crystal  space group  system  method  remark  result
Al(CH3)2Cp adsorbed on Al/Cu-terminated η2-CuAl(001) (axes b < c < a)  -  -  RPBE//rev-vdW-DF2  the same calculation in rev-vdW-DF2 missed its lab check  formation energy (against Al(CH3)2Cp(g)) -0.24 eV; formation energy (against Al(s), CH4(g) and H2(g)) 7.57 eV
IGZO  P2/m  Zn$_{\mathrm{Ga}}$-W$_{\mathrm{In}}$ pair, Ga/Zn order: rows, net charge: +1, spin: 1/2, site: In (6 O, d$_{avg}$ = 2.19 Å), approx. point group: C1  r2SCAN on HSE06 geometries  -  net spin on all the Ga atoms 0.01 electrons; net spin on all the In atoms 0.04 electrons; net spin on all the O atoms 0.20 electrons; net spin on all the W atoms 0.74 electrons; net spin on all the Zn atoms 0.01 electrons
the gas-phase dissociative ionization e⁻ + Rh(CO)(PMe3) → Rh(CO) + PMe3⁺ + 2 e⁻  -  -  CCSD(T)//ωB97X-D3(BJ)  not checked against measurements  thermochemical threshold energy at 0 K 9.75 eV
wurtzite aluminum nitride  -  Ni$_{\mathrm{Al}}$, q = -2, 1 unpaired spin  HSE06  -  distance from Ni to N (the nearest N) 2.05 Å; distance from Ni to N (the 2nd to 3rd nearest N) 2.08 Å; distance from Ni to N (the 4th nearest N) 2.09 Å
α-cristobalite SiO2(101) with 4.9 single silanols per nm²  -  reaction O-AlMeCl* + H → O-AlCl(CH2)* + H2 (hydrogen abstraction by a radical; following O-H* + AlMe2Cl → O-AlMeCl* + CH4; the grafted Al is bonded to one O and one OH of the surface), 1.63 nm² cell  HSE06-D3(BJ)//r2SCAN+rVV10  not checked against measurements  reaction energy (from the separated reactants to the separated products) 0.00 eV; reaction energy (from the separated reactants to the adsorbed products, before desorption) -0.11 eV; desorption energy of the gaseous product 0.11 eV
vanadium carbide  Fm-3m  interstitial F diffusion, F_C at rest (C ejected), p(HF) = p(H$_2$) = 1 bar, infinite dilution, compound formation suppressed  PBEsol + harmonic transition-state theory on rescaled r2SCAN geometries and vibrations  not checked against measurements; run without spin, though r2SCAN would give the crystal moments; the small cell strains the saddle, raising its energy; a lower path may have been missed  log10 of the permeability in atoms/(m s) (100 °C) -72.9; log10 of the permeability in atoms/(m s) (400 °C) -31.9; log10 of the permeability in atoms/(m s) (800 °C) -12.9
amorphous 1:1:2 indium-gallium-zinc oxide  -  O atom (bonded to 2 In and 2 Zn; 3.63 Å from the defect) at an O vacancy holding one H (charge +1; as H on metal; the missing O was bonded to 1 Ga and 2 Zn; nearest metals Ga at 1.9 Å, Zn at 1.9 Å, Zn at 2.5 Å, Ga at 3.3 Å and Zn at 3.4 Å)  HSE06 on r2SCAN geometries  such values missed their lab check; a learned potential made the glass  quadrupole coupling C_Q of ¹⁷O 3.61 MHz
scandium trialuminide  Pm-3m  randomly distributed Zr_Sc substitutional defects, 5.8 defects per 100 lattice sites, i.e. 23% of the Sc sublattice  PBEsol  -  typical distance from Zr to the nearest Zr 4.06 Å; typical distance from Zr to the nearest Sc 4.07 Å; typical distance from Zr to the nearest Al 2.88 Å; typical distance from Sc to the nearest Sc 4.07 Å; typical distance from Sc to the nearest Al 2.87 Å; typical distance from Al to the nearest Al 2.87 Å
amorphous Ga-Zn mixed oxide with a molar Ga-to-Zn ratio of 2:1  -  Ga atom (bonded to 4 O; 3.28 Å from the defect) at an O vacancy holding two H (charge 0; as two H on metals; the missing O was bonded to 2 Ga and 1 Zn; nearest metals Ga at 1.7 Å, Ga at 1.9 Å, Zn at 2.0 Å, Zn at 3.0 Å and Ga at 3.1 Å)  LAK on r2SCAN geometries  such values missed their lab check; a learned potential made the glass  quadrupole coupling C_Q of ⁷¹Ga -16.5 MHz
Au at the Σ11 (332)[1-10] symmetric tilt grain boundary in bcc Mo  -  Γ = 1/0.93 atoms/nm²  PBEsol  only its sign in r2SCAN was checked against measurements  Rice-Wang change in the work of separation per solute atom (negative if embrittling) (solute at its most stable site on either fracture surface) -0.79 eV
amorphous In-Ga-Zn oxide (In:Ga:Zn = 1:3:6)  -  O atom (bonded to 1 Ga and 2 Zn; to 1 Ga and 3 Zn without the defect; 3.24 Å from the defect) at an O vacancy (charge +2; the missing O was bonded to 4 Zn; nearest metals Zn at 2.4 Å, Zn at 2.8 Å, Zn at 3.0 Å, Zn at 3.1 Å and Ga at 3.6 Å)  HSE06 on r2SCAN geometries  such values missed their lab check; a learned potential made the glass; includes a lasting rearrangement of the glass  quadrupole coupling C_Q of ¹⁷O 4.88 MHz
GaF$_3$(01-12) surface at its five-coordinated site  -  reaction Ga* + F* + H2O(g) → Ga(OH)* + HF(g) at a top Ga atom (originally bonded to 5 F), periodic surface cell, 2.01 nm² in area  RPBE//r2SCAN+rVV10  not checked against measurements  reaction energy of the ligand's uptake -0.17 eV
step in which adsorbed CH$_2$ and adsorbed O react to give adsorbed CH and adsorbed OH on Rh(100)  -  -  RPBE//rev-vdW-DF2  -  activation barrier from the separately adsorbed reactants 0.73 eV
aqueous reaction of water with the InAs model cluster In(OH)$_2$(H$_2$O)-AsH$_2$ that breaks the In–As bond  -  etchant at 1 mol/L, no additional explicit waters, hydrolysis path  ωB97M-V/C-PCM//B3LYP-D4  this method missed its lab check; in ωB97M-V/SMD it lies below a neighboring minimum, so is no barrier from that side; includes the metal's uptake of water; the metal may hold too few waters  Gibbs energy of the second transition state relative to the separated reactants (In-As breaks, 25 °C) 72.1 kJ/mol
gaseous BiF3  -  name: bismuth trifluoride  G0W0@ωB97X-D3(BJ)//ωB97X-D3(BJ)  not checked against measurements  binding energy of occupied level 2 (counted from the highest, with levels of like energy grouped) 14.3 eV; binding energy of occupied level 3 (counted from the highest, with levels of like energy grouped) 14.6 eV; binding energy of occupied level 4 (counted from the highest, with levels of like energy grouped) 15.3 eV; binding energy of occupied level 5 (counted from the highest, with levels of like energy grouped) 15.8 eV; binding energy of occupied level 6 (counted from the highest, with levels of like energy grouped) 20.8 eV; binding energy of occupied level 7 (counted from the highest, with levels of like energy grouped) 35.6 eV
bare TiN(100)  -  reaction SiH2(NHtBu)2 → SiH2(NHtBu)* + NHtBu* (dissociative adsorption), 1.16 nm² cell  r2SCAN+rVV10  not checked against measurements; its electronic state is in doubt  adsorption energy before reaction (negative if bound) -2.53 eV; reaction energy (from the separated reactants to the product) -1.33 eV; reaction energy (from the separated reactants to the product, at the best site found) -1.48 eV
Na adatom on free-standing 1H-phase MoS$_2$ monolayer under 6% biaxial tension with a top-face and a bottom-face S vacancy placed as close as possible  -  -  HSE06+rVV10 on r2SCAN+rVV10 geometries  the same calculation in r2SCAN+rVV10 missed its lab check; the highest hop lies on one face, not in the crossing  energy relative to the free atom (at the transition state for passing through) -2.88 eV; energy relative to an adatom on the pristine sheet (at the transition state for passing through) -0.32 eV
non-crystalline Si$_2$N$_2$O with 1.7 NH$_2$, 3.4 OH and 3.4 NH terminations per nm²  -  intact adsorbed AlMe2Cl, surface concentration Γ = 0.85 nm⁻²  r2SCAN on r2SCAN+rVV10 geometries  one small patch, and a learned potential made the glass; the surface is metastable, as it has a lower form  shift of the vacuum level by the adsorbate (relative to the adsorbate-free surface) 0.53 eV
amorphous In-Ga mixed oxide with a molar In-to-Ga ratio of 1:5  -  O atom (bonded to 3 Ga; 3.37 Å from the defect) at an O vacancy (charge 0; the missing O was bonded to 3 Ga; nearest metals Ga at 1.5 Å, Ga at 2.0 Å, Ga at 2.1 Å, In at 3.5 Å and Ga at 3.7 Å)  HSE06 on r2SCAN geometries  such values missed their lab check; a learned potential made the glass  quadrupole coupling C_Q of ¹⁷O 6.36 MHz
the gas-phase ligand exchange W(CH3)6 + Si2H6 → WH(CH3)5 + CH3SiH2SiH3  -  -  ωB97X-D3(BJ)  -  reaction entropy at 298 K and 1 bar 32.2 J/(mol K); zero-point contribution to the reaction enthalpy 0.8 kJ/mol
amorphous Ga-Zn mixed oxide with a molar Ga-to-Zn ratio of 5:1  -  O atom (neighbours Ga at 1.86 Å (which has 4 O), Ga at 1.92 Å (5 O), Zn at 2.09 Å (5 O), Ga at 2.20 Å (6 O)), melt-quench model no. 3, without defects, 1 eV smearing, energy calibration from the experimental ZnO peak position  LAK with a full core hole on r2SCAN geometries  such values missed their lab check; a learned potential made the glass  onset of the O K-edge absorption (where the cross-section reaches 0.25 Mb) 532.67 eV; centroid of the O K-edge absorption (over 528 to 548 eV) 538.97 eV; peak energy of the O K-edge absorption (1st of 4 peaks) 535.0 eV; peak energy of the O K-edge absorption (2nd of 4 peaks) 538.5 eV; peak energy of the O K-edge absorption (3rd of 4 peaks) 539.8 eV; peak energy of the O K-edge absorption (4th of 4 peaks) 547.0 eV
anatase TiO2  I41/amd  Ge on Ti's site, net spin 1 μB at charge +1 and 0 μB at charge 0  HISS  such barriers missed their lab check, and real ones can be far lower  classical capture barrier from the configuration-coordinate curves (electron capture at charge +1) 0.41 eV
otherwise unpassivated GaSb(110) surface  -  reaction SH* → S* + H* (decomposition of an adsorbed fragment; the group's H moves to a surface Sb atom that is three or more bonds from its site, and its S atom bonds to a surface Sb atom that is bonded to its site) at two bonded surface atoms (Ga-SH and Sb-H), slab model with a 1.58 nm² lateral cell  RPBE//r2SCAN+rVV10  not checked against measurements  reaction energy 1.50 eV; reaction energy (to the product, at the best site found) 0.65 eV
amorphous Ga-Zn mixed oxide with a molar Ga-to-Zn ratio of 1:1  -  O atom (bonded to 3 Ga; 3.76 Å from the defect) at an O vacancy (charge +2; the missing O was bonded to 1 Ga and 2 Zn; nearest metals Ga at 2.3 Å, Zn at 2.4 Å, Zn at 2.9 Å, Ga at 2.9 Å and Ga at 3.1 Å)  LAK on r2SCAN geometries  such values missed their lab check; a learned potential made the glass  quadrupole coupling C_Q of ¹⁷O 5.91 MHz